At the WC level, the (101) tetragonal Ca3Mg4 surface in I4/mmm (film thickness 3.7 Å) (remark: doubtful: it includes the strain energy of another functional's geometry) shows a surface energy per unit area of 0.76 J m⁻².

According to MS0, a neutral Fe vacancy in K2FeGeTe4 in I-42m (32-atom cell) has a theoretical widest gap in the density of states around E_F of 0.432 eV and a theoretical HOMO-LUMO gap of 0.432 eV.